DFT results

Sc₃SiTe₂(131) [C2/m, monoclinic] / r²SCAN+rVV10 / work function: 3.70 eV
Zr3Ti2Si3 [P63/mcm], (0001) surface / DFT (r2SCAN) / work function: 3.47 eV
Fe₅GaAl₄(103) [P4/mmm, tetragonal] / DFT (r2SCAN) / work function: 4.32 eV
Ti₂NbPd(001) [P4/mmm, tetragonal] / DFT (r2SCAN) / work function: 4.04 eV
Te₃Se(111) [C2/m, monoclinic] / r²SCAN+rVV10 / work function: 4.63 eV
Ti₄CO₅(001) [C2/m, monoclinic] / DFT (r2SCAN) / work function: 4.89 eV
Pr₂Ni₃Ge₅(101) [Ibam, orthorhombic], spin polarisation off / DFT (r2SCAN) / work function: 3.90 eV
Ra₃RuO₆(111) [C2/m, monoclinic] / DFT (r2SCAN) / work function: 4.38 eV